Computed values

At the DD-PBE0 level, hydrogen interstitial (H_i) in a-InGaZnO₄ quenched at a rate of 3 K/ps (168-atom supercell, sample 8, E_F at the CBM, referenced to ½H₂) (remark: a learned potential made the glass; not checked against measurements; includes a lasting rearrangement of the glass) shows a formation energy E_f at the most favorable site for OH with two neighboring trapped electrons at charge -1 of 0.20 eV.